r2SCAN+rVV10 gives In4As3S(103) (space group I-42m) a work function of 4.1 eV. HSE06+D3 gives Pb2Bi2Se5 (space group P-3m1) a calculated least direct gap of 0.71 eV, a calculated band gap with spin-orbit coupling of 0.00 eV, a density of 8.23 g/cm³ and an energy above competing phases of 3 meV/atom. r²SCAN predicts that Zn2Ni3SnO8(11-1) (space group C2/m) (slab: large) has an adsorption energy of H by r2SCAN of -1.56 eV, an adsorption energy of S by r2SCAN of 0.10 eV and an adsorption energy of H less that of S by r2SCAN of -1.67 eV. DD-r2SCANH with spin-orbit coupling predicts that Mg3In2S6 (space group C2/m) has a calculated band gap of 2.7 eV. r²SCAN predicts that Ca5Pd2Bi(001) (space group I4/mcm) (remark: on the Bi side of (001), with the saddle 0.48 eV below the gas) has a barrier to splitting gaseous H2S in r2SCAN of 0.00 eV. r2SCAN+rVV10 gives SrPd2Bi2(010) (space group P21/m) a work function of 4.0 eV. HSE06 gives SrAl2Sb2O7 (space group R32) a calculated band gap of 4.4 eV. MS2 gives rock-salt TiN (space group Fm-3m) a calculated band gap of 0.0 eV. In experiments on it, the band gap is 0 eV (rock-salt (B1), a metal, no gap).